DFT results

r2SCAN run on Y2Mg2Zn15 (R-3m) finished: phonon-limited resistivity at 300 K along the most conductive direction (r2SCAN, with any spin-orbit correction) = 15.87 uOhm cm
r2SCAN run on Zr2B2C (R-3m), spin-orbit: if heavy finished: phonon-limited resistivity at 300 K along the most conductive direction (r2SCAN, with any spin-orbit correction) = 7.33 uOhm cm, resistivity anisotropy ρ_max/ρ_min (r2SCAN, with any spin-orbit correction) = 1.09, phonon-limited resistivity at 77 K from the Ziman formula (r2SCAN, including any spin-orbit correction) = 0.36 uOhm cm, phonon-limited TCR at 300 K = 0.528 % per K, r2SCAN Drude scattering time τ of electrons at 300 K, including any SOC correction = 37.6 fs, r2SCAN plasma energy including any spin-orbit correction = 4.10 eV
r2SCAN run on Zr5Si3B (P63/mcm), spin-orbit: if heavy finished: phonon-limited resistivity at 300 K along the most conductive direction (r2SCAN, with any spin-orbit correction) = 59.43 uOhm cm, resistivity anisotropy ρ_max/ρ_min (r2SCAN, with any spin-orbit correction) = 3.15, phonon-limited resistivity at 77 K from the Ziman formula (r2SCAN, including any spin-orbit correction) = 16.62 uOhm cm, temperature coefficient of the phonon-limited resistivity at 300 K (r2SCAN, with any spin-orbit correction) = 0.374 % per K, r2SCAN Drude scattering time τ of electrons at 300 K, including any SOC correction = 6.2 fs, r2SCAN plasma energy including any spin-orbit correction = 2.70 eV
r2SCAN run on V2NH (R-3m), spin-orbit: if heavy finished: phonon-limited resistivity at 300 K along the most conductive direction (r2SCAN, with any spin-orbit correction) = 19.33 uOhm cm, resistivity anisotropy ρ_max/ρ_min (r2SCAN, with any spin-orbit correction) = 1.21, phonon-limited resistivity at 77 K from the Ziman formula (r2SCAN, including any spin-orbit correction) = 1.43 uOhm cm, phonon-limited TCR at 300 K = 0.452 % per K, r2SCAN Drude scattering time τ of electrons at 300 K, including any SOC correction = 11.9 fs, r2SCAN plasma energy including any spin-orbit correction = 4.48 eV
r2SCAN run on Sc3B4O (P63/mmc) finished: phonon-limited resistivity at 300 K along the most conductive direction (r2SCAN, with any spin-orbit correction) = 18.75 uOhm cm
r2SCAN run on Sc6C2O2N (C2/m), spin-orbit: if heavy finished: phonon-limited resistivity at 300 K along the most conductive direction (r2SCAN, with any spin-orbit correction) = 13.57 uOhm cm, resistivity anisotropy ρ_max/ρ_min (r2SCAN, with any spin-orbit correction) = 2.57, phonon-limited resistivity at 77 K from the Ziman formula (r2SCAN, including any spin-orbit correction) = 0.74 uOhm cm, temperature coefficient of the phonon-limited resistivity at 300 K (r2SCAN, with any spin-orbit correction) = 0.500 % per K, r2SCAN Drude scattering time τ of electrons at 300 K, including any SOC correction = 29.4 fs, r2SCAN plasma frequency = 2.88 eV
r2SCAN run on Nb2SiS (P-6m2), spin-orbit: if heavy finished: phonon-limited resistivity at 300 K along the most conductive direction (r2SCAN, with any spin-orbit correction) = 18.99 uOhm cm, resistivity anisotropy ρ_max/ρ_min (r2SCAN, with any spin-orbit correction) = 3.78, phonon-limited resistivity at 77 K from the Ziman formula (r2SCAN, including any spin-orbit correction) = 4.20 uOhm cm, temperature coefficient of the phonon-limited resistivity at 300 K (r2SCAN, with any spin-orbit correction) = 0.398 % per K, r2SCAN Drude scattering time τ of electrons at 300 K, including any SOC correction = 23.6 fs, r2SCAN plasma energy including any spin-orbit correction = 2.36 eV
r2SCAN run on Co4Be17Al3 (I-42m), spin-orbit: if heavy finished: phonon-limited resistivity at 300 K along the most conductive direction (r2SCAN, with any spin-orbit correction) = 20.40 uOhm cm, resistivity anisotropy ρ_max/ρ_min (r2SCAN, with any spin-orbit correction) = 1.05, phonon-limited resistivity at 77 K from the Ziman formula (r2SCAN, including any spin-orbit correction) = 0.80 uOhm cm, phonon-limited TCR at 300 K = 0.529 % per K, r2SCAN Drude scattering time τ of electrons at 300 K, including any SOC correction = 29.6 fs, r2SCAN plasma energy including any spin-orbit correction = 2.83 eV
r2SCAN run on MgIn (P4/mmm), spin-orbit: if heavy finished: phonon-limited resistivity at 300 K along the most conductive direction (r2SCAN, with any spin-orbit correction) = 5.06 uOhm cm, resistivity anisotropy ρ_max/ρ_min (r2SCAN, with any spin-orbit correction) = 1.23, phonon-limited resistivity at 77 K from the Ziman formula (r2SCAN, including any spin-orbit correction) = 1.08 uOhm cm, temperature coefficient of the phonon-limited resistivity at 300 K (r2SCAN, with any spin-orbit correction) = 0.347 % per K, r2SCAN Drude scattering time τ of electrons at 300 K, including any SOC correction = 9.8 fs, r2SCAN plasma energy including any spin-orbit correction = 9.63 eV
r2SCAN run on Y5SeS4 (I4/m), spin-orbit: if heavy finished: phonon-limited resistivity at 300 K along the most conductive direction (r2SCAN, with any spin-orbit correction) = 31.74 uOhm cm, resistivity anisotropy ρ_max/ρ_min (r2SCAN, with any spin-orbit correction) = 1.15, phonon-limited resistivity at 77 K from the Ziman formula (r2SCAN, including any spin-orbit correction) = 6.58 uOhm cm, temperature coefficient of the phonon-limited resistivity at 300 K (r2SCAN, with any spin-orbit correction) = 0.352 % per K, r2SCAN Drude scattering time τ of electrons at 300 K, including any SOC correction = 4.3 fs, r2SCAN plasma energy including any spin-orbit correction = 5.71 eV
r2SCAN run on MgTiB4 (P6/mmm), spin-orbit: if heavy finished: phonon-limited resistivity at 300 K along the most conductive direction (r2SCAN, with any spin-orbit correction) = 6.26 uOhm cm, resistivity anisotropy ρ_max/ρ_min (r2SCAN, with any spin-orbit correction) = 1.15, phonon-limited resistivity at 77 K from the Ziman formula (r2SCAN, including any spin-orbit correction) = 0.16 uOhm cm, phonon-limited TCR at 300 K = 0.587 % per K, r2SCAN Drude scattering time τ of electrons at 300 K, including any SOC correction = 35.6 fs, r2SCAN plasma energy including any spin-orbit correction = 4.48 eV
r2SCAN run on MgAg6Cd (Fm-3m), spin-orbit: if heavy finished: phonon-limited resistivity at 300 K along the most conductive direction (r2SCAN, with any spin-orbit correction) = 3.37 uOhm cm, resistivity anisotropy ρ_max/ρ_min (r2SCAN, with any spin-orbit correction) = 1.00, phonon-limited resistivity at 77 K from the Ziman formula (r2SCAN, including any spin-orbit correction) = 0.66 uOhm cm, temperature coefficient of the phonon-limited resistivity at 300 K (r2SCAN, with any spin-orbit correction) = 0.348 % per K, r2SCAN Drude scattering time τ of electrons at 300 K, including any SOC correction = 22.3 fs, r2SCAN plasma energy including any spin-orbit correction = 8.07 eV
r2SCAN run on Ca2Mg2Zn15 (R-3m), spin-orbit: if heavy finished: phonon-limited resistivity at 300 K along the most conductive direction (r2SCAN, with any spin-orbit correction) = 16.37 uOhm cm, resistivity anisotropy ρ_max/ρ_min (r2SCAN, with any spin-orbit correction) = 1.14, phonon-limited resistivity at 77 K from the Ziman formula (r2SCAN, including any spin-orbit correction) = 3.01 uOhm cm, temperature coefficient of the phonon-limited resistivity at 300 K (r2SCAN, with any spin-orbit correction) = 0.355 % per K, r2SCAN Drude scattering time τ of electrons at 300 K, including any SOC correction = 10.3 fs, r2SCAN plasma energy including any spin-orbit correction = 5.27 eV
r2SCAN run on Zr5Al3C7 (P3m1), spin-orbit: if heavy finished: phonon-limited resistivity at 300 K along the most conductive direction (r2SCAN, with any spin-orbit correction) = 20.65 uOhm cm, resistivity anisotropy ρ_max/ρ_min (r2SCAN, with any spin-orbit correction) = 21.26, phonon-limited resistivity at 77 K from the Ziman formula (r2SCAN, including any spin-orbit correction) = 1.95 uOhm cm, phonon-limited TCR at 300 K = 0.485 % per K, r2SCAN Drude scattering time τ of electrons at 300 K, including any SOC correction = 20.7 fs, r2SCAN plasma energy including any spin-orbit correction = 2.79 eV
r2SCAN run on CoAl4Ge (I4/mcm), spin-orbit: if heavy finished: phonon-limited resistivity at 300 K along the most conductive direction (r2SCAN, with any spin-orbit correction) = 19.21 uOhm cm, resistivity anisotropy ρ_max/ρ_min (r2SCAN, with any spin-orbit correction) = 2.51, phonon-limited resistivity at 77 K from the Ziman formula (r2SCAN, including any spin-orbit correction) = 4.94 uOhm cm, temperature coefficient of the phonon-limited resistivity at 300 K (r2SCAN, with any spin-orbit correction) = 0.370 % per K, r2SCAN Drude scattering time τ of electrons at 300 K, including any SOC correction = 8.5 fs, r2SCAN plasma energy including any spin-orbit correction = 4.23 eV
r2SCAN run on Ti2NiSi2 (C2/m) finished: phonon-limited resistivity at 300 K along the most conductive direction (r2SCAN, with any spin-orbit correction) = 70.43 uOhm cm
r2SCAN run on ordered Zr0.2Ti0.8C (I4/m), spin-orbit: if heavy finished: phonon-limited resistivity at 300 K along the most conductive direction (r2SCAN, with any spin-orbit correction) = 16.17 uOhm cm, resistivity anisotropy ρ_max/ρ_min (r2SCAN, with any spin-orbit correction) = 1.05, phonon-limited resistivity at 77 K from the Ziman formula (r2SCAN, including any spin-orbit correction) = 0.66 uOhm cm, phonon-limited TCR at 300 K = 0.521 % per K, r2SCAN Drude scattering time τ of electrons at 300 K, including any SOC correction = 23.4 fs, r2SCAN plasma energy including any spin-orbit correction = 3.56 eV
r2SCAN run on Sc3SiB5 (P-62m), spin-orbit: if heavy finished: phonon-limited resistivity at 300 K along the most conductive direction (r2SCAN, with any spin-orbit correction) = 9.17 uOhm cm, resistivity anisotropy ρ_max/ρ_min (r2SCAN, with any spin-orbit correction) = 1.84, phonon contribution to the electrical resistivity at 77 K (Ziman formula) = 0.38 uOhm cm, temperature coefficient of the phonon-limited resistivity at 300 K (r2SCAN, with any spin-orbit correction) = 0.517 % per K, r2SCAN Drude scattering time τ of electrons at 300 K, including any SOC correction = 19.0 fs, r2SCAN plasma energy including any spin-orbit correction = 4.89 eV
r2SCAN run on Ni4ZnAl2Ge (I4/mmm), spin-orbit: if heavy finished: phonon-limited resistivity at 300 K along the most conductive direction (r2SCAN, with any spin-orbit correction) = 9.89 uOhm cm, resistivity anisotropy ρ_max/ρ_min (r2SCAN, with any spin-orbit correction) = 1.00, phonon-limited resistivity at 77 K from the Ziman formula (r2SCAN, including any spin-orbit correction) = 1.64 uOhm cm, temperature coefficient of the phonon-limited resistivity at 300 K (r2SCAN, with any spin-orbit correction) = 0.360 % per K, r2SCAN Drude scattering time τ of electrons at 300 K, including any SOC correction = 11.5 fs, r2SCAN plasma energy including any spin-orbit correction = 6.54 eV
r2SCAN run on Mo finished: phonon-limited resistivity at 300 K along the most conductive direction (r2SCAN, with any spin-orbit correction) = 5.47 uOhm cm
r2SCAN run on CoBe4Al (P-6m2), spin-orbit: if heavy finished: phonon-limited resistivity at 300 K along the most conductive direction (r2SCAN, with any spin-orbit correction) = 16.71 uOhm cm, resistivity anisotropy ρ_max/ρ_min (r2SCAN, with any spin-orbit correction) = 1.17, phonon-limited resistivity at 77 K from the Ziman formula (r2SCAN, including any spin-orbit correction) = 0.93 uOhm cm, phonon-limited TCR at 300 K = 0.517 % per K, r2SCAN Drude scattering time τ of electrons at 300 K, including any SOC correction = 71.0 fs, r2SCAN plasma energy including any spin-orbit correction = 1.98 eV
r2SCAN run on V2MoC3 (P63/mmc), spin-orbit: if heavy finished: phonon-limited resistivity at 300 K along the most conductive direction (r2SCAN, with any spin-orbit correction) = 21.63 uOhm cm, resistivity anisotropy ρ_max/ρ_min (r2SCAN, with any spin-orbit correction) = 1.05, phonon-limited resistivity at 77 K from the Ziman formula (r2SCAN, including any spin-orbit correction) = 0.92 uOhm cm, phonon-limited TCR at 300 K = 0.497 % per K, r2SCAN Drude scattering time τ of electrons at 300 K, including any SOC correction = 18.7 fs, r2SCAN plasma energy including any spin-orbit correction = 3.45 eV
r2SCAN run on Sc5N4 (R-3m) finished: phonon-limited resistivity at 300 K along the most conductive direction (r2SCAN, with any spin-orbit correction) = 26.94 uOhm cm
r2SCAN run on filled Re3B-type V3PN, spin-orbit: if heavy finished: phonon-limited resistivity at 300 K along the most conductive direction (r2SCAN, with any spin-orbit correction) = 52.24 uOhm cm, resistivity anisotropy ρ_max/ρ_min (r2SCAN, with any spin-orbit correction) = 1.81, phonon-limited resistivity at 77 K from the Ziman formula (r2SCAN, including any spin-orbit correction) = 7.63 uOhm cm, temperature coefficient of the phonon-limited resistivity at 300 K (r2SCAN, with any spin-orbit correction) = 0.394 % per K, r2SCAN Drude scattering time τ of electrons at 300 K, including any SOC correction = 5.7 fs, r2SCAN plasma energy including any spin-orbit correction = 3.64 eV